Simulation summary

When neutral V_Ni in Pt₂NiCu₅ (space group Pbam) (supercell size: 32 atoms, reference: pure elements) is calculated with PET-OMat-S (machine-learned potential), the formation energy E_f is 1.0 eV.
We ran DFT-LDA on a neutral Zn interstitial in La2Zn4Ga3Sn (space group P-4m2) (30-atom cell, from the pure elements) (remark: doubtful: it includes the strain energy of another functional's geometry) and found that its formation energy E_f is 1.6 eV.
We ran PET-OMat-S (machine-learned potential) on neutral N_C in Ta₄CN (space group C2/m) (supercell size: 36 atoms, reference: pure elements) and found that its formation energy E_f is -0.5 eV.
When neutral Mg_Sb in BaMg₂Sb₂ (space group C2/c) (supercell size: 40 atoms, reference: pure elements) is calculated with HSE06 hybrid DFT (remark: doubtful: it includes the strain energy of another functional's geometry), the formation energy E_f is 3.5 eV.
We ran HSE06+D3(BJ) on neutral Teᵢ in Mo₂S₃Te (space group P2/m) (supercell size: 24 atoms, reference: pure elements) (remark: doubtful: it includes the strain energy of another functional's geometry) and found that its formation energy E_f is 1.6 eV.
When neutral Bᵢ in V₂Pt₃ (space group I4/mmm) (25-atom cell, Pt-rich growth conditions) is calculated with HSE06 hybrid DFT (remark: doubtful: it includes the strain energy of another functional's geometry), the formation energy E_f is 0.9 eV.
We ran DFT (PBEsol) on neutral V_Cu in SrCu₂SnSb₂ (space group P3̄m1) (supercell size: 24 atoms, reference: pure elements) and found that its formation energy E_f is 0.1 eV.
We ran PET-OMat-S (machine-learned potential) on neutral V_Ta in Sr₂TaNbO₆ (space group P4/mmm) (supercell size: 40 atoms, reference: pure elements) and found that its formation energy E_f is 1.2 eV.
We ran PET-OMat-S (machine-learned potential) on a neutral H interstitial in CrZrCN (space group R3m) (28-atom cell, from the pure elements) (remark: not the ground state) and found that its formation energy E_f is 0.9 eV.
When neutral V_O (site 4 of 6) in Sc₃ZrO₆ (space group P2₁/m) (supercell size: 40 atoms, reference: pure elements) is calculated with SevenNet-0 (machine-learned potential), the formation energy E_f is 6.1 eV.
We ran HSE06 hybrid DFT on a neutral Li interstitial in HfGe3O8 (space group P2/m) (48-atom cell, from the pure elements) (remark: doubtful: it includes the strain energy of another functional's geometry) and found that its formation energy E_f is 0.1 eV.
We ran HSE06 hybrid DFT on neutral V_Y in MgY₂ScC (space group P4/mmm) (supercell size: 30 atoms, reference: pure elements) (remark: doubtful: it includes the strain energy of another functional's geometry) and found that its formation energy E_f is 3.9 eV.
When neutral Sb_As (next to 1 Ga and 3 In) in In₆GaAs₂Sb₅ (space group Cm) (supercell size: 42 atoms, reference: pure elements) is calculated with PET-OMAD-S+D3(BJ) (machine-learned potential), the formation energy E_f is 0.2 eV.
When neutral Hg_Pd (11-fold site) in Pd₅HgAs (space group P4/mmm) (supercell size: 28 atoms, reference: pure elements) is calculated with optB88-vdW (remark: doubtful: it includes the strain energy of another functional's geometry), the formation energy E_f is 1.1 eV.
We ran SCAN on a neutral V vacancy (next to 4 Ti and 4 V) in TiV3 (space group Fm-3m) (32-atom cell, V-rich) (remark: doubtful: it includes the strain energy of another functional's geometry) and found that its formation energy E_f is 1.1 eV.
We ran r2SCAN-L on neutral Mo_As in MoPAs (space group C2/m) (supercell size: 36 atoms, reference: pure elements) (remark: doubtful: it includes the strain energy of another functional's geometry) and found that its formation energy E_f is 2.1 eV.
When neutral V_Au in Nb₂AuC (space group R3̄m) (supercell size: 28 atoms, reference: pure elements) is calculated with HSE06 hybrid DFT (remark: doubtful: it includes the strain energy of another functional's geometry), the formation energy E_f is 2.1 eV.
We ran PET-OMAD-S (machine-learned potential) on neutral Nb_Ta (site 1 of 2) in Ta₃Nb₅P₈ (space group P1) (supercell size: 32 atoms, reference: pure elements) and found that its formation energy E_f is -0.1 eV.
We ran r2SCAN+SOC on a neutral Mo vacancy (next to 2 Mo and 6 Nb) in Nb3Mo5 (space group Im-3m) (32-atom cell, Nb-rich) (remark: doubtful) and found that its formation energy E_f is 3.1 eV.
When neutral V_Pt in Fe₂Co₂PtNi₃ (space group Pmm2) (supercell size: 32 atoms, reference: pure elements) is calculated with PET-OMat-S (machine-learned potential), the formation energy E_f is 2.1 eV.
When neutral Y_Ga in LaYGa₂ (space group P4/mmm) (supercell size: 32 atoms, reference: pure elements) is calculated with r2SCAN+SOC (remark: doubtful: it includes the strain energy of another functional's geometry), the formation energy E_f is 1.8 eV.
When a neutral Zr-on-Pd antisite (site 1 of 4) in YZr2Pd9 (space group P4/mmm) (24-atom cell, from the pure elements) is calculated with r2SCAN+rVV10+SOC, the formation energy E_f is 3.4 eV.
We ran DFT-LDA on a neutral Se-on-Hg antisite (site 5 of 6) in Hg6ZnSe3Te4 (space group Cm) (42-atom cell, from the pure elements) (remark: doubtful: it includes the strain energy of another functional's geometry) and found that its formation energy E_f is 1.7 eV.
We ran r2SCAN+rVV10 on neutral V_O (site 1 of 2) in 6H-BaFeO₃ (supercell size: 30 atoms, reference: pure elements) and found that its formation energy E_f is 2.2 eV.